Computed values

At the GW (G₀W₀@PBE) level, Al1 Ga2 Sb3 [I-4m2] shows a theoretical E_g (direct) of 1.059 eV.

According to GFN1-xTB (tight binding), carborundum [P63/mmc] has an energy relative to the P63mc phase of 853.9 meV atom⁻¹.

According to DFT (r2SCAN), BaCaTi2O6 [Amm2] (-0.5% biaxial strain in the (001) plane) has a first-shell Ba bond distance (max.) of 2.890 angstrom and a lattice strain perpendicular to the (001) planes of 0.351 %.

In the lab, HgSe (F-43m) shows a bulk modulus of 53.8 GPa. At the DFT (PBEsol) level, wurtzite mercury(II) selenide [P63mc] shows a bulk modulus B of 51 GPa.

According to AM05, Ni1 O3 P1 [R3m] has a formation energy per atom of -0.94 eV atom⁻¹.

At the DFT (PBEsol) level, Ge1 Sn5 [F222] (-3% biaxial strain in (001), no Poisson relaxation) shows a N(E) within ~0.2 eV of E_F of 0.417 states/eV per atom, a strain energy of 21.76 meV atom⁻¹ and a mean in-plane normal stress in the tension-positive convention of -4.759 GPa.

At the MACE-MPA-0 (machine-learned potential) level, Si4 Ti1 W2 Zr1 [Pm] (remark: doubtful: it relaxed to a cell whose proportions differ from the given one's by over 8%) shows a G_H of 62.33 GPa and an E_Hill of 165.6 GPa.

According to PET-MAD-S 1.6 (machine-learned potential), Al2 La1 N7 Sc4 [I4mm] has an atomic volume of 11.7 A^3/atom.

Experiment gives unstrained ZnS (β, F-43m) a static permittivity of 8.6 (300 K). According to DFT (PBE), 4H-ZnS [P63mc] (-0.8% biaxial strain in the (0001) plane) has a static relative permittivity of 9.2.

At the MACE-MPA-0 (machine-learned potential) level, Hf3 N6 Ta2 W1 [P-6] (uniaxially strained by +3.6% along [1-100]) shows a strain energy of 7.596 meV atom⁻¹ and a uniaxial stress (+ tensile, − compressive) of 5.812 GPa.

At the DFT (r2SCAN) level, zincblende gallium bismide [F-43m] shows a lattice parameter a of 6.354 angstrom, a theoretical density of 7.216 g/cc, a mean NN distance of 2.751 angstrom, a shortest Bi–neighbor distance in the first coordination shell of 2.751 angstrom and a first-shell Bi bond distance (max.) of 2.751 angstrom.

At the LDA (VWN) level, N2 Ti1 Zr1 [P-6m2] (remark: doubtful) shows a Fermi velocity averaged over the Fermi surface of 4.278 10⁵ m/s.

According to DFT (PBEsol), Ag1 Al1 Mo12 Pt2 [P2/m] has a N(E) within ~0.4 eV of E_F of 0.837 states/eV per atom.

Measurements on TiO2 (anatase, I41/amd) find an electron mass of 1 m_e (single crystal). According to DFT (PBEsol), rutile TiO2 [P42/mnm] (remark: doubtful) has a m_e* of 0.83 m_e.

According to LDA (VWN), Cl1 I1 In2 [Amm2] has a m_e* of 0.25 m_e.

At the PET-OMat-S (machine-learned potential) level, Mg2ZnO3 [P-3m1] shows an atomic volume of 9.8 A^3/atom.

According to HSE06@PBE, Mg3ZnO4 [Pm-3m] has a theoretical energy band gap of 4.21 eV.

At the DFT (PBE) level, Au3 Cu1 [Pm-3m] (+1% (001) biaxial strain) (remark: doubtful) shows a N(E) within ~0.2 eV of E_F of 0.261 states/eV per atom.

At the DFT (PBEsol) level, a freestanding sheet of Hf4 Se10 Ti1 shows an E_vac − E_VBM of 5.32 eV.

According to DFT (PBEsol), Mg1 O3 Zn2 [Cm] (+3.6% (100) biaxial strain) has an atomic volume of 12.2 A^3/atom.

According to PBE+D3(BJ), Al1 As6 B5 [P-62m] (remark: doubtful: the gap is so narrow that the bands may be inverted) has a directional harmonic mean hole mass ⟨1/m_h*⟩⁻¹ of 0.368 m_e.

Experiment gives FeAs (MnP type, Pnma) at ambient pressure an ordered moment of 0.5 μB (for Fe, double helix magnetic order). At the DFT (r2SCAN) level, westerveldite (iron monoarsenide) (P = 5 GPa) shows a max. atomic spin moment m_s of 1.740 Bohr magnetons.

According to DFT (PBE), Pt3 S2 Se4 [Cm] (uniaxially strained by +2% along [001]) has a theoretical energy band gap of 0.00 eV.

At the PW91 level, Al2 Ga4 P3 Sb3 [P-4m2] (uniaxially strained by -2.4% along [110]) (remark: doubtful: the gap is so narrow that the bands may be inverted) shows a directional harmonic mean hole mass ⟨1/m_h*⟩⁻¹ of 0.085 m_e.

At the EAM (force field) level, nickel monoaluminide [R-3m] (+0.8% (0001) biaxial strain) shows a minimum optical phonon frequency ω_min at the Γ point (imaginary modes negative) of 195.9 1/cm.

At the SevenNet-0 (machine-learned potential) level, B3 Ba3 Cd1 F3 Mg2 O9 [R3] shows an elastic constant C44 of 23.20 GPa, an isotropic Poisson ratio (VRH) of 0.350, a polycrystalline longitudinal elastic wave velocity v_l of 4.967 km/s, a v_t (polycrystal) of 2.383 km/s and a θ_D from elastic constants of 327.0 K.

At the hybrid DFT (HSE06) level, ScCu2InO4 [P312] shows a theoretical energy band gap of 2.60 eV.

At the PET-MAD-S 1.6 (machine-learned potential) level, Bi1 Se4 Ta1 [I41/amd] shows an energy relative to the Cmmm phase of -20.45 meV atom⁻¹.

At the hybrid DFT (HSE06) level, Cs1 Lu1 S2 [P63/mmc] shows a theoretical E_g (direct) of 3.884 eV.

According to SevenNet-l3i5 (machine-learned potential), Bi1 La4 Sb1 [Cmcm] has an atomic volume of 33.8 A^3/atom.

According to DFT (r2SCAN), Ag2 In3 [P-3m1] has an atomic volume of 22.9 A^3/atom.

At the DFT (PBE) level, YNi2B2 [C2/c] shows a max. atomic spin moment m_s of 0.000 Bohr magnetons.